Computed values

Crystal, Functional, Remark, Result
crystalline Ta3ScN4 on amorphous HfSiO4 with 4.5 O/nm² between them, DFT (r2SCAN), a learned potential made the glass; this method failed its lab check, effective work function 4.928 eV
FeRu–amorphous ZrO₂ interface, DFT (r2SCAN), a learned potential made the glass; this method failed a lab check: effective work function on HfO₂, effective work function 4.438 eV
crystalline CdNb on amorphous ZrO2 with 2 O/nm² between them, DFT (r2SCAN), a learned potential made the glass; this method failed its lab check, effective work function 4.024 eV
CaSr–amorphous Al₂O₃ interface, DFT (r2SCAN), a learned potential made the glass; this method failed a lab check: effective work function on HfO₂, effective work function 3.278 eV
Zr₃Hf–amorphous SiO₂ interface, DFT (r2SCAN), a learned potential made the glass, effective work function 3.762 eV; work function of the parted electrode 3.406 eV; unrelaxed work of separation 3.387 J/m²
CrSr–amorphous SiO₂ interface, DFT (r2SCAN), a learned potential made the glass, effective work function 3.043 eV; work function of the parted electrode 2.473 eV; unrelaxed work of separation 2.624 J/m²
MnRu on amorphous Al2O3, DFT (r2SCAN), a learned potential made the glass; this method failed a lab check: effective work function on HfO₂, effective work function 4.289 eV
"largely disordered LuW–amorphous Al₂O₃ interface, interfacial oxygen 7 nm⁻²", DFT (r2SCAN), a learned potential made the glass; this method failed its lab check, effective work function 3.535 eV